Computed values

Task: estimate the ωB97M-V with measured sublimation enthalpies result for the reaction Ir(MeCp)(chd)(g) + 41/3 O2(g) → Ir(s) + 12 CO2(g) + 25/6 H2(g) + 10/3 H2O(g) (chd: 1,3-cyclohexadiene) (remark: this method missed its lab check).
Answer: reaction enthalpy at 298 K -58.11 eV

Task: estimate the PBEsol on r²SCAN geometries result for La on Ni's site in Ni2Si (space group Pnma) (the lowest of the inequivalent sites) (remark: not checked against measurements).
Answer: solution energy (against bulk La and bulk Ni) 4.40 eV

Q: What does PBE0-D3(BJ)/SMD//B3LYP-D4 with no outer waters and a literature proton hydration energy give for the aqueous equilibrium [Mg(C3H3O4)(H2O)4]⁺ ⇌ [Mg(C3H2O4)(H2O)4] + H⁺ (ligand, in any protonation state: malonate) (remark: the same calculation in ωB97M-V/SMD missed its lab check; the method's mean absolute error on like measurements is 4.1 log units)?
A: The pKa at 25 °C is 3.1.

Q: What does r²SCAN+rVV10 give for the reaction GeCl2(g) + Cl* → GeCl3* (insertion in a surface bond) at a surface Ge atom on chlorine-passivated germanium (110) surface (slab model with a 1.36 nm² lateral cell) (remark: includes the strain of a crowded layer)?
A: The Ge-Ge distance at the transition state (a bond that the reaction forms) is 2.60 Å, the Ge-Cl distance at the transition state (a bond that the reaction forms) is 2.37 Å, the Ge-Cl distance at the transition state (a bond that the reaction breaks) is 2.69 Å and the lower bound on the transition state's imaginary frequency is 88 cm-1.

Q: What does PBEsol on r²SCAN geometries give for Ni on Si's site in Mo3Si (space group Pm-3n) (remark: not checked against measurements)?
A: The solution energy (against bulk Ni and bulk Si) is 1.26 eV.

Q: What does r²SCAN on HSE06 geometries give for the beryllium-aluminum pair (Be_B–Al_B) in h-boron nitride (at the measured lattice, charge +1, spin 1, about C1 symmetry, nucleus: Al with 4 N at 1.77 to 2.01 Å, part of the defect, 1.79 Å from the atom with the most spin)?
A: The quadrupole coupling eQVzz/h of ²⁷Al is 8.64 MHz and the net spin on the atom (in its Voronoi cell) is 0.003 electrons.

Q: What does r2SCAN give for a Ga atom (bonded to 4 O; 3.36 Å from the defect) at an O vacancy holding one H (charge +1; as H on metal; the missing O was bonded to 3 Ga; nearest metals Ga at 1.8 Å, Ga at 1.9 Å, Ga at 2.8 Å, Ga at 3.5 Å and Ga at 3.7 Å) in gallium zinc oxide (amorphous, 2 Ga per 1 Zn) (remark: not checked against measurements; a learned potential made the glass; includes a lasting rearrangement of the glass; without the cell's charged background, about 0.2 eV higher per unit of positive charge; with the core hole its sign may differ)?
A: The initial-state Ga 1s binding-energy shift (relative to its element's mean in the defect-free film) is -0.18 eV and the initial-state Ga 1s binding-energy shift (relative to the same atom without the defect) is -0.06 eV.

Task: estimate the r²SCAN+rVV10 result for perovskite BaZrO3 containing 1 Ba vacancy and 2 interstitial H per 8 formula units (lowest-energy config. found, stress = 0, s.g. Pmm2) (remark: not checked against measurements).
Answer: share of O in the valence band edge 0.99, share of Zr in the conduction band edge 0.88, share of O in the conduction band edge 0.07 and share of Ba in the conduction band edge 0.05